Calculated properties

When Ac2C2N [I41/amd] is calculated with r2SCAN+rVV10, the net magnetic moment is 0.00 μB per atom.
When GaAs3O9 [C2/c] is calculated with r2SCAN+U, the net magnetic moment is 0.00 μB per atom.
When Gd2CrSiO8 [I-4] is calculated with DFT-r2SCAN, the net magnetic moment is 0.00 μB per atom.
When Ga3AlSe6 (gallium aluminum selenide) [P2/m] is calculated with r2SCAN+rVV10, the net magnetic moment is 0.00 μB per atom.
We ran DFT-r2SCAN on the La-Ti-Pd-Sn compound La12TiPd12Sn11 [Amm2] (remark: the magnetic order is undecided) and found that its net magnetic moment is 0.00 μB per atom.
We ran DFT-r2SCAN on BaIr2Si2 [I4/mmm] and found that its net magnetic moment is 0.00 μB per atom.
When BeInAlSiN4 [Pc] is calculated with DFT-r2SCAN, the net magnetic moment is 0.00 μB per atom.
When PbCu16Be7Ge8Te32 [P1] is calculated with HSEsol, the net magnetic moment is 0.00 μB per atom.
We ran DFT-r2SCAN on AgAs2O6 [C2/m] and found that its net magnetic moment is 0.00 μB per atom.
When Cs6Hg3F2 (cesium mercury fluoride) [P4/mbm] is calculated with r2SCAN+rVV10, the net magnetic moment is 0.08 μB per atom.
When Mg2InVN4 (magnesium indium vanadium nitride) [I-42m] is calculated with r2SCAN+rVV10, the net magnetic moment is 0.00 μB per atom.
When Pd5RhTe4 [C2] is calculated with DFT-PBEsol, the net magnetic moment is 0.00 μB per atom.
When KHf2Ta3N6 (potassium hafnium tantalum nitride) [P-6m2] is calculated with DFT-r2SCAN, the net magnetic moment is 0.00 μB per atom.
When Mg9(CN2)7(OH)2F2 [P-3m1] is calculated with r2SCAN+rVV10, the net magnetic moment is 0.00 μB per atom.
When NiCoTe4 (nickel cobalt telluride) [P2/m] is calculated with DFT-r2SCAN, the net magnetic moment is 0.29 μB per atom.
When UCr4C4 [I4/m] is calculated with DFT-PBEsol, the net magnetic moment is 0.00 μB per atom.